## VMoGe4 (C2/m)
DFT-LDA results
DOS within ~0.2 eV of EF: 0.409 states/eV per atom

## Lu2RuNi3 (R-3m, rhombohedral)
DFT (PBEsol) results
DOS within ~0.2 eV of EF: 0.936 states/eV per atom
polycrystalline shear modulus in the Voigt-Reuss-Hill approximation: 61.48 GPa
aggregate Young's modulus Y (VRH): 163.3 GPa
second-order elastic constant C11: 244.9 GPa
second-order elastic constant C12: 117.5 GPa
second-order elastic constant C13: 110.9 GPa

## Ti5Pd (Cmmm, orthorhombic)
BEEF-vdW results
DOS within ~0.2 eV of EF: 1.465 states/eV per atom

## Mo2RhCo (Pmmm)
SCAN+rVV10 results
DOS within ~0.2 eV of EF: 0.547 states/eV per atom
average Fermi velocity: 5.379 10⁵ m/s

## Mn5Co (P-62m, hexagonal)
DFT-LDA results
DOS within ~0.2 eV of EF: 1.211 states/eV per atom

## CaYCuAg (F-43m, cubic), keeping the CaYAuAg lattice
HSE06 hybrid DFT results
DOS within ~0.2 eV of EF: 0.688 states/eV per atom
average Fermi velocity: 6.083 10⁵ m/s

## TiTaSi2 (P2/m), on the lattice of TiTaAl2
DFT (PBEsol) results
DOS within ~0.2 eV of EF: 0.799 states/eV per atom
average Fermi velocity: 4.152 10⁵ m/s

## WRuAl2 (I4/mmm, tetragonal)
r2SCAN meta-GGA results
DOS within ~0.2 eV of EF: 0.663 states/eV per atom
average Fermi velocity: 5.622 10⁵ m/s
directionally averaged bare plasma frequency: 6.490 eV
ab-plane unscreened plasma frequency: 6.623 eV
Drude plasma frequency for light polarized along c: 6.217 eV
ρ0λ averaged over transport directions: 7.233 10⁻¹⁶ Ω m²

## L12 HfPt3, (001) biaxial strain, ε = -2.25%
DFT-LDA results
DOS within ~0.2 eV of EF: 0.087 states/eV per atom
energy relative to the unstrained structure: 22.62 meV per atom
direction-averaged in-plane stress σip (positive for tension): -10.70 GPa

## TiZn2 (P-62m, hexagonal)
SCAN+rVV10 results
remark: doubtful: the average over energy may be far from the value at the Fermi level itself, and can even change the other way
DOS within ~0.2 eV of EF: 0.482 states/eV per atom

## In2GaTe3 (P-3m1), +2% biaxial strain in the (0001) plane
DFT (PBEsol) results
DOS within ~0.2 eV of EF: 0.390 states/eV per atom
directionally averaged bare plasma frequency: 5.656 eV
ab-plane unscreened plasma frequency: 5.729 eV
Drude plasma frequency for light polarized along c: 5.506 eV
ρ0λ averaged over transport directions: 14.53 10⁻¹⁶ Ω m²
ρλ perpendicular to the c-axis: 13.97 10⁻¹⁶ Ω m²

## Ta2CoRu5 (I4/mmm), at 6 GPa
DFT (PBEsol) results
DOS within ~0.2 eV of EF: 1.059 states/eV per atom

## Sc2MnAuC (P4/mmm, tetragonal), P = 2 GPa
optPBE-vdW results
remark: not the ground state
DOS within ~0.2 eV of EF: 0.856 states/eV per atom
spin polarization near EF: -50.76 %
largest atomic spin magnetic moment: 1.939 Bohr magnetons

## B2 CoFe
DFT-LDA results
DOS within ~0.2 eV of EF: 0.927 states/eV per atom
average Fermi velocity: 3.217 10⁵ m/s
spin polarization near EF: -64.88 %
largest atomic spin magnetic moment: 2.584 Bohr magnetons
experiment: ordered moment = 2.8 μB (for Fe, ordered alloy, approximate, neutron diffraction and magnetization)

## NiSi2 (Fm-3m)
DFT-LDA results
DOS within ~0.2 eV of EF: 0.289 states/eV per atom
average Fermi velocity: 6.633 10⁵ m/s

## Hf3RuCd2 (P4/mmm, tetragonal)
DFT-LDA results
DOS within ~0.2 eV of EF: 0.737 states/eV per atom

## Ge5C3 (Cm, monoclinic), (001) biaxial strain, ε = +1%
r2SCAN meta-GGA results
DOS within ~0.2 eV of EF: 0.085 states/eV per atom
energy relative to the unstrained structure: 2.103 meV per atom
direction-averaged in-plane stress σip (positive for tension): 2.405 GPa

## Hf2SnSb3 (P-4m2), +1.5% biaxial strain in the (100) plane
r2SCAN meta-GGA results
DOS within ~0.2 eV of EF: 0.346 states/eV per atom
energy relative to the unstrained structure: 5.632 meV per atom
direction-averaged in-plane stress σip (positive for tension): 2.450 GPa

## tetragonal CsO2 (I4/mmm)
MS-PBEl results
DOS within ~0.2 eV of EF: 2.583 states/eV per atom
average Fermi velocity: 0.759 10⁵ m/s

## HfPdCuIn (F-43m, cubic), (110) biaxial strain, ε = +4.5%
r2SCAN+D3(BJ)-ATM+SOC results
DOS within ~0.2 eV of EF: 0.392 states/eV per atom
average Fermi velocity: 5.115 10⁵ m/s
energy relative to the unstrained structure: 43.23 meV per atom
direction-averaged in-plane stress σip (positive for tension): 8.397 GPa

## TaPt2 (Cmcm, orthorhombic)
DFT (PBEsol) results
DOS within ~0.2 eV of EF: 0.445 states/eV per atom
directionally averaged bare plasma frequency: 4.178 eV
ρ0λ averaged over transport directions: 15.76 10⁻¹⁶ Ω m²
ΔE (vs. I4/mmm phase): -7.88 meV per atom

## SrNiMnZn (R3m, rhombohedral)
DFT (PBEsol) results
DOS within ~0.2 eV of EF: 0.771 states/eV per atom
average Fermi velocity: 2.663 10⁵ m/s
spin polarization near EF: -34.54 %
largest atomic spin magnetic moment: 3.210 Bohr magnetons

## LaPd4Au (Cmmm, orthorhombic), keeping the LaPd4Cu lattice
optB88-vdW results
DOS within ~0.2 eV of EF: 0.505 states/eV per atom

## TiCuRhGa (I-4m2), on the lattice of TiIrRhGa
r2SCAN+SOC results
DOS within ~0.2 eV of EF: 0.885 states/eV per atom
average Fermi velocity: 1.960 10⁵ m/s

## Y2AsSe (Pmmn, orthorhombic), keeping the La2AsSe lattice
OFR2 results
DOS within ~0.2 eV of EF: 0.364 states/eV per atom

## TaMo5 (C2/m, monoclinic)
DFT-LDA results
DOS within ~0.2 eV of EF: 0.516 states/eV per atom

## LaCu2Sn3 (P6/mmm, hexagonal)
optB86b-vdW results
remark: doubtful
DOS within ~0.2 eV of EF: 0.448 states/eV per atom

## PdAg7 (Fm-3m, cubic), keeping the PdZn7 lattice
HSE06 hybrid DFT results
DOS within ~0.2 eV of EF: 0.184 states/eV per atom

## Cu2GeS3 (Imm2, orthorhombic), ε = +2.4% along [001], all other strain components zero
DFT (PBEsol) results
DOS within ~0.2 eV of EF: 0.101 states/eV per atom
energy relative to the unstrained structure: 3.573 meV per atom
stress along the uniaxial loading direction (positive for tension): 2.610 GPa

## AgPdZn2 (P4/mmm, tetragonal)
HSE06 hybrid DFT results
DOS within ~0.2 eV of EF: 0.284 states/eV per atom

## Mn6N (P-31m, trigonal)
r2SCAN-L results
DOS within ~0.2 eV of EF: 1.113 states/eV per atom

## Hf2V3Mn (R-3m, rhombohedral)
r2SCAN+rVV10 results
DOS within ~0.2 eV of EF: 1.114 states/eV per atom